Computed values

Calculations on Pd$_{2}$AuAgZn$_{2}$ (P$\bar{6}$m2, No. 187) with RPBE (remark: doubtful: it includes the strain energy of another functional's geometry) yield a ΔH$_{f}$ of -0.27 eV per atom.
With DFT (PBE), we obtain for LuCrGe$_{2}$ (Cmcm, No. 63) (remark: doubtful: it includes the strain energy of another functional's geometry) a ΔH$_{f}$ of -0.18 eV per atom.
Calculations on Ca$_{2}$AgGa (Amm2, No. 38) with DFT (PBEsol) yield a ΔH$_{f}$ of -0.36 eV per atom.
Calculations on Nb3Mn2Si (Fd-3m) with DFT (PBE) yield a ΔH$_{f}$ of -0.32 eV per atom.
With PET-OMat-S (machine-learned potential), we obtain for HfNb5C3Ge3 (P3m1) a ΔH$_{f}$ of 0.17 eV per atom.
With DFT-LDA, we obtain for PbGeCO (P3m1, No. 156) a ΔH$_{f}$ of -0.09 eV per atom.
Calculations on Ni$_{3}$Au$_{3}$Sn$_{2}$ (R$\bar{3}$m, No. 166) with DFT (PBEsol) yield a ΔH$_{f}$ of -0.08 eV per atom.
Calculations on Ga$_{4}$BiAs$_{2}$Sb (Pmm2, No. 25) with PET-OMat-S (machine-learned potential) yield a ΔH$_{f}$ of -0.15 eV per atom.